DFT results

crystal, system, theory, remark, result
an antiparallel bilayer of H-WTe2 on SnS2 in AbC BaB stacking, "sites lettered from the bottom, anions in capitals, strained to a common lattice", rev-vdW-DF2 with spin-orbit coupling, "not checked against measurements; rough, as the gap is nearly or fully closed", valence band edge Ev(K) relative to the vacuum above the top surface -4.691 eV; layer-projected weight of the valence band maximum (VBM) on layer 1 from the bottom 1 %; layer-projected weight of the valence band maximum (VBM) on layer 2 from the bottom 99 %; energy of the conduction band bottom at M with the top-side vacuum level set to zero -4.927 eV; share of the CBM partial charge density in layer 1 from the bottom 98 %; share of the CBM partial charge density in layer 2 from the bottom 2 %
6-layer WSe2 stacked AbA BcB AbA BcB CaC AbA from bottom to top, "stacking order: bottom → top, anions: uppercase", rev-vdW-DF2 with spin-orbit coupling, not checked against measurements, valence band edge Ev(K) relative to the vacuum above the top surface -5.085 eV; layer-projected weight of the valence band maximum (VBM) on layer 1 from the bottom 0.00 %; layer-projected weight of the valence band maximum (VBM) on layer 2 from the bottom 0.00 %; layer-projected weight of the valence band maximum (VBM) on layer 3 from the bottom 0.00 %; layer-projected weight of the valence band maximum (VBM) on layer 4 from the bottom 0.00 %; layer-projected weight of the valence band maximum (VBM) on layer 5 from the bottom 1 %
"AlSe/HfSe2 bilayer with AlSe in the GaSe structure on top, parallel, AbC BccB stacking", "bottom-up stacking notation, uppercase anions, strained into a commensurate 1×1 cell", HSE06 on r²SCAN+rVV10 geometries, not checked against measurements, VBM at Γ relative to the vacuum level above -6.080 eV; layer-projected weight of the valence band maximum (VBM) on layer 1 from the bottom 100 %; layer-projected weight of the valence band maximum (VBM) on layer 2 from the bottom 0.00 %; energy of the conduction band bottom at M with the top-side vacuum level set to zero -4.815 eV; share of the CBM partial charge density in layer 1 from the bottom 100 %; share of the CBM partial charge density in layer 2 from the bottom 0.00 %
6-layer stack of MoS2 in AbA BcB CaC AbA CaC AbA stacking, "stacking order: bottom → top, anions: uppercase", rev-vdW-DF2 with spin-orbit coupling, not checked against measurements, VBM at Γ relative to the vacuum level above -5.552 eV; layer-projected weight of the valence band maximum (VBM) on layer 1 from the bottom 0.00 %; layer-projected weight of the valence band maximum (VBM) on layer 2 from the bottom 6 %; layer-projected weight of the valence band maximum (VBM) on layer 3 from the bottom 23 %; layer-projected weight of the valence band maximum (VBM) on layer 4 from the bottom 40 %; layer-projected weight of the valence band maximum (VBM) on layer 5 from the bottom 25 %
a bilayer of SnSSe (Se-Sn-S from the bottom) on GaSe in AbbA BaC stacking, "sites lettered from the bottom, anions in capitals, strained to a common lattice", HSE06 on r²SCAN+rVV10 geometries, not checked against measurements, "valence-band maximum (VBM) energy referenced to the upper vacuum level, at a fraction 0.21 of the path from Γ to K -6.573 eV; layer-projected weight of the valence band maximum (VBM) on layer 1 from the bottom 89 %; layer-projected weight of the valence band maximum (VBM) on layer 2 from the bottom 11 %; energy of the conduction band bottom at M with the top-side vacuum level set to zero -5.231 eV; share of the CBM partial charge density in layer 1 from the bottom 2 %; share of the CBM partial charge density in layer 2 from the bottom 98 %"
antiparallel ZnCl2/PtS2 heterobilayer (CdI2-type ZnCl2 on top) in AbC AcB stacking, "bottom-up stacking notation, uppercase anions, strained into a commensurate 1×1 cell", rev-vdW-DF2 with spin-orbit coupling, not checked against measurements, "valence-band maximum (VBM) energy referenced to the upper vacuum level, at a fraction 0.33 of the path from Γ to K -6.237 eV; layer-projected weight of the valence band maximum (VBM) on layer 1 from the bottom 96 %; layer-projected weight of the valence band maximum (VBM) on layer 2 from the bottom 4 %; E_CBM − E_vac(top) at 0.46 of the way from Γ to M -4.580 eV; share of the CBM partial charge density in layer 1 from the bottom 98 %; share of the CBM partial charge density in layer 2 from the bottom 2 %"
NbOI2-type NbOCl2 monolayer, "strain of +4% along the halogen-bridged axis, metal-oxygen chain lattice constant held, relaxed from polar initial positions", r2SCAN, not checked against measurements, "valence band maximum with respect to the top-surface vacuum level -6.146 eV; EC − E_vac,top -5.174 eV"
0°-aligned MgI2 bilayer with AbC-BcA stacking order, "stacking order: bottom → top, anions: uppercase", rev-vdW-DF2, not checked against measurements, "valence band maximum with respect to the top-surface vacuum level -6.524 eV; EC − E_vac,top -3.118 eV"
monolayer boron phosphide on a polar monolayer of α-In2Se3-type Ga2Se3, "2×2 on √3×√3 cells, rotated by 30°, the polar layer strained to fit, the polar layer's dipole away from boron phosphide, which lies on its sixfold side", HSE06 on r²SCAN+rVV10 geometries, not checked against measurements, "minus the ionisation energy measured to the vacuum above, at K in the supercell's folded Brillouin zone -5.472 eV; layer-projected weight of the valence band maximum (VBM) on layer 1 from the bottom 4 %; layer-projected weight of the valence band maximum (VBM) on layer 2 from the bottom 96 %; CBM at supercell M, relative to the vacuum level on the upper side -4.441 eV; share of the CBM partial charge density in layer 1 from the bottom 99 %; share of the CBM partial charge density in layer 2 from the bottom 1 %"
bilayer of GaSe-type Ga2SeTe (Se-Ga-Ga-Te from the bottom) in AbbA BccB stacking, "stacking order: bottom → top, anions: uppercase", rev-vdW-DF2, not checked against measurements, "valence band maximum with respect to the top-surface vacuum level -5.030 eV; EC − E_vac,top -4.176 eV"
6-layer WS2 film with layer sequence AbA CaC AbA BcB AbA BcB, "stacking order: bottom → top, anions: uppercase", LDA, not checked against measurements, "valence band maximum with respect to the top-surface vacuum level -5.316 eV; EC − E_vac,top -4.407 eV"
a parallel bilayer of MgCl2 on ZrS2 in AbC AbC stacking, "sites lettered from the bottom, anions in capitals, strained to a common lattice", LDA, not checked against measurements, "valence band maximum with respect to the top-surface vacuum level -6.340 eV; EC − E_vac,top -5.455 eV"